Simulation summary

When a freestanding sheet of CdP2S6Sn (R-3) (1 layer thick) is calculated with DFT (LDA) (remark: doubtful: it includes the strain energy of another functional's geometry), the cleavage energy is 0.26 J/m2.